Simulation summary

With r²SCAN, we obtain for Si_{Al} in RuCuAl2 (P4/mmm) (1 in every 16 substituted) a substitution energy of 0.72 eV. With PET-MAD-S 1.6 (machine-learned potential), we obtain for a vanadium dopant on a Ta site (next to 8 Ta) in Ta2W (P4/mmm) (1 in every 16 substituted) a substitution energy of 0.06 eV. Calculations on Hg_{In} (site 1 of 2) in InGaP2 (R3m) (1 in every 8 substituted) with GGA-PBEsol yield a substitution energy of 1.16 eV. With PET-OMat-S+D3(BJ) (machine-learned potential), we obtain for Mn_{Hg} (next to 3 S and 1 Te) in Hg3S2Te (P3m1) (1 in every 12 substituted) a substitution energy of -0.63 eV.